Task: estimate the PBE+D3(BJ) result for infinite-layer CaCuO₂ (biaxially strained by +1% in the (100) plane) (remark: doubtful).
Answer: mean in-plane stress, positive in tension 2.134 GPa

Task: estimate the DFT-PBEsol result for wurtzite gallium nitride in P6₃mc, #186 (biaxially strained by +1.6% in the (11-20) plane) (remark: doubtful).
Answer: mean in-plane stress, positive in tension 6.234 GPa